* In4GeS3 (Pmmn), (100) surface, 13.9 Å film: r2SCAN mean distance to the nearest neighbour 2.632 Å, distance between the film's outermost nuclei 11.59 Å, shortest distance between two atoms 2.547 Å
* Co1 Mo4 Nb5 (No. 123), (110) slab, 9.0 Å slab: r2SCAN mean distance to the nearest neighbour 2.672 Å, distance between the film's outermost nuclei 6.749 Å, shortest distance between two atoms 2.506 Å
* Si2 Ta2 V1 (No. 127), (100) slab, 9.7 Å slab: r2SCAN mean distance to the nearest neighbour 2.488 Å, distance between the film's outermost nuclei 8.423 Å, shortest distance between two atoms 2.400 Å
* rutile (titanium dioxide), (110) slab, 13.0 Å slab: r2SCAN mean distance to the nearest neighbour 1.872 Å, distance between the film's outermost nuclei 12.52 Å, shortest distance between two atoms 1.797 Å
* Ge1 Ir1 (No. 62), (110) slab, 7.5 Å slab: PBEsol mean distance to the nearest neighbour 2.407 Å, distance between the film's outermost nuclei 6.675 Å, shortest distance between two atoms 2.360 Å
* Mo1 N3 W2 (No. 187), (11-20) slab, 5.7 Å slab: PBEsol mean distance to the nearest neighbour 2.078 Å, distance between the film's outermost nuclei 4.116 Å, shortest distance between two atoms 2.041 Å
* Al5 Ti4 (No. 139), (110) slab, 6.1 Å slab: r2SCAN mean distance to the nearest neighbour 2.724 Å, distance between the film's outermost nuclei 4.133 Å, shortest distance between two atoms 2.706 Å
* HfZrPd4In2 (P-6m2), (11-20) surface, 4.5 Å film: r2SCAN mean distance to the nearest neighbour 2.688 Å, distance between the film's outermost nuclei 2.830 Å, shortest distance between two atoms 2.636 Å
* RaPbTeO6 (P312), (11-20) surface, 8.3 Å film: HSE06 mean distance to the nearest neighbour 1.991 Å, distance between the film's outermost nuclei 7.757 Å, shortest distance between two atoms 1.795 Å
* L21 Co<sub>2</sub>MnGa, (110) slab, 4.0 Å slab: PBEsol mean distance to the nearest neighbour 2.389 Å, distance between the film's outermost nuclei 2.471 Å, shortest distance between two atoms 2.365 Å
* Pb5 Se2 Te3 (No. 71), (100) slab, 4.4 Å slab: HSE06 (remark: doubtful: the cells may differ in a second way, such as a distortion that only some of them made, so their differences needn't come from the stated change) mean distance to the nearest neighbour 2.899 Å, shortest distance between two atoms 2.802 Å
* Fe1 Ni8 Pt2 (No. 12), (100) slab, 6.2 Å slab: PBEsol mean distance to the nearest neighbour 2.415 Å, distance between the film's outermost nuclei 5.335 Å, shortest distance between two atoms 2.371 Å
* Tl2SeCl2Br4 (I4/m), (101) surface, 17.4 Å film: PBEsol mean distance to the nearest neighbour 2.657 Å, distance between the film's outermost nuclei 14.82 Å, shortest distance between two atoms 2.375 Å
* KHfO3 (C2/c), (010) surface, 11.4 Å film: r2SCAN mean distance to the nearest neighbour 2.007 Å, distance between the film's outermost nuclei 10.58 Å, shortest distance between two atoms 1.527 Å
* Bi1 Ca1 Pd1 (No. 62), (100) slab, 3.7 Å slab: r2SCAN mean distance to the nearest neighbour 2.705 Å, distance between the film's outermost nuclei 2.896 Å, shortest distance between two atoms 2.687 Å
* Hg5 Se1 Te4 (No. 82), (100) slab, 15.3 Å slab: r2SCAN mean distance to the nearest neighbour 2.689 Å, distance between the film's outermost nuclei 15.00 Å, shortest distance between two atoms 2.492 Å
* Ba1 F8 Mo2 (No. 71), (010) slab, 8.3 Å slab: HSE06 (remark: not the ground state) mean distance to the nearest neighbour 2.105 Å, distance between the film's outermost nuclei 6.745 Å, shortest distance between two atoms 1.999 Å
* Y3Pd2Ga3Ge (P-62m), (10-10) surface, 12.7 Å film: r2SCAN mean distance to the nearest neighbour 2.748 Å, distance between the film's outermost nuclei 11.25 Å, shortest distance between two atoms 2.628 Å
* Pt3 Rh1 V2 (No. 25), (110) slab, 6.6 Å slab: r2SCAN mean distance to the nearest neighbour 2.569 Å, distance between the film's outermost nuclei 4.400 Å, shortest distance between two atoms 2.478 Å
* Bi1 Br1 Mn1 S2 (No. 12), (100) slab, 6.2 Å slab: HSE06 (remark: not the ground state) mean distance to the nearest neighbour 2.525 Å, distance between the film's outermost nuclei 4.881 Å, shortest distance between two atoms 2.440 Å
* Mg4PdAu2 (R-3m), (0001) surface, 14.6 Å film: r2SCAN mean distance to the nearest neighbour 2.753 Å, distance between the film's outermost nuclei 12.79 Å, shortest distance between two atoms 2.747 Å
* Ga1 Mg1 Ni2 (No. 123), (110) slab, 8.3 Å slab: r2SCAN mean distance to the nearest neighbour 2.459 Å, distance between the film's outermost nuclei 6.625 Å, shortest distance between two atoms 2.355 Å
* HfTa2MoC3 (R3m), (11-20) surface, 6.2 Å film: r2SCAN mean distance to the nearest neighbour 2.076 Å, distance between the film's outermost nuclei 4.669 Å, shortest distance between two atoms 1.970 Å
* Ti2Fe3Sb2 (R3m), (11-20) surface, 8.3 Å film: r2SCAN mean distance to the nearest neighbour 2.443 Å, distance between the film's outermost nuclei 6.720 Å, shortest distance between two atoms 2.256 Å